DFT results

tetragonal VNi₆Ge (P4/mmm); DFT-r2SCAN; absolute value of the nuclear quadrupole coupling constant of germanium 4.59 MHz; frequency of the uppermost Ge NQR line 0.765 MHz